Mg3Zn3SiO8 (space group C2/m) was studied in SevenNet-l3i5 (machine-learned potential), where its GH equals 67.68 GPa, its VRH Young's modulus equals 175.7 GPa, its Poisson's ratio from the Hill-averaged bulk and shear moduli equals 0.298, its longitudinal acoustic velocity (polycrystalline average) equals 7.165 km s⁻¹, its S-wave velocity of the polycrystalline material equals 3.842 km s⁻¹ and its θD^el equals 587.8 K.
Sc2CS (space group R3m) ((0001)-plane biaxial strain: +2%) was studied in r²SCAN, where its out-of-plane strain ε⊥ for the (0001) orientation equals -0.705 %.
Ti10CdIn (space group C2/m) was studied in HSE12, where its density of electronic states g(E) within roughly 0.4 eV on either side of the Fermi level equals 0.605 states/eV per atom.
Within GGA-PBEsol, Ag6Ga (space group C2/m) is found to have a volume of 16.5 Å³/atom.
Within MS0, Co2PdPt5 (space group I4/mmm) (ε_[001] = -1.2%, uniaxial) (remark: doubtful: the run may have ended in a false, metastable or unconverged electronic or spin state) is found to have a net magnetization of 0.63 μB per atom.
Sc6Co3IrSn2 (space group I4mm) was studied in GGA-PBEsol, where its bulk modulus B0 equals 98 GPa.
Within GGA-PBEsol, Zr3RhGa5 (space group P-62m) is found to have a volume of 16.8 Å³/atom.
Within HSE, NbMoPt4 (space group Pmmm) is found to have a density of electronic states g(E) within roughly 0.2 eV on either side of the Fermi level of 0.417 states/eV per atom, a GH of 143.4 GPa, a VRH Young's modulus of 369.3 GPa, a Poisson's ratio from the Hill-averaged bulk and shear moduli of 0.288, a longitudinal acoustic velocity (polycrystalline average) of 5.232 km s⁻¹ and a S-wave velocity of the polycrystalline material of 2.856 km s⁻¹.
NbZrCGe (space group P-6m2) was studied in HSE12s, where its density of electronic states g(E) within roughly 0.2 eV on either side of the Fermi level equals 0.473 states/eV per atom.
Within HSE, MgHfPtZn (space group F-43m) is found to have a density of electronic states g(E) within roughly 0.2 eV on either side of the Fermi level of 0.362 states/eV per atom and a mean carrier speed at the Fermi energy of 5.093 10⁵ m/s.
Mg4IrCu (space group I422) was studied in PET-OMat-S (machine-learned potential), where its volume equals 18.3 Å³/atom.
Zr2N (space group P-3m1) was studied in SCAN, where its density of electronic states g(E) within roughly 0.2 eV on either side of the Fermi level equals 0.911 states/eV per atom and its mean carrier speed at the Fermi energy equals 2.707 10⁵ m/s.